Calculated properties

HSE06 gives V<sub>4</sub>Ru<sub>4</sub>Ni<sub>5</sub> (I4/m, no. 87) a calculated bandgap energy of 0.00 eV.
r²SCAN+rVV10 gives the (010) surface plane of ordered Mg<sub>0.5</sub>Cd<sub>0.5</sub>Se (Cm, no. 8) (thickness t = 10.6 Å) a calculated bandgap energy of 2.42 eV.
HISS+SOC predicts that the (10-10) surface plane of TaMoAs<sub>2</sub> (P-3m1, no. 164) (thickness t = 5.7 Å) has a calculated bandgap energy of 0.00 eV.
HISS+SOC gives the (110) surface plane of CaLaS<sub>2</sub> (P4/mmm, no. 123) (thickness t = 11.5 Å) a calculated bandgap energy of 0.00 eV.
HSE06 gives the (010) surface plane of CsOsNO<sub>3</sub> (Pnma, no. 62) (thickness t = 3.6 Å) a calculated bandgap energy of 4.67 eV.
HSE06 gives Pb6S2TeSe3 (Cm) a calculated bandgap energy of 0.75 eV.
HSE06 predicts that the (110) surface of Y2AuP2O (C2/m) (11.5 Å film) has a calculated bandgap energy of 0.74 eV.
RS-DDH predicts that MgZn<sub>4</sub>SeS<sub>4</sub> (Cm, no. 8) has a calculated bandgap energy of 3.00 eV.
HSE06 predicts that the (100) surface plane of InAlPAs (Pmm2, no. 25) (thickness t = 10.2 Å) has a calculated bandgap energy of 1.59 eV.
GAM gives LaCuIn<sub>3</sub> (I4mm, no. 107) a calculated bandgap energy of 0.00 eV.
PBEsol gives PbSn<sub>2</sub>SSe<sub>2</sub> (Fmmm, no. 69) a calculated bandgap energy of 0.00 eV.
HSE06 predicts that the (100) surface plane of YBiSe (P4/nmm, no. 129) (thickness t = 4.2 Å) has a calculated bandgap energy of 1.38 eV.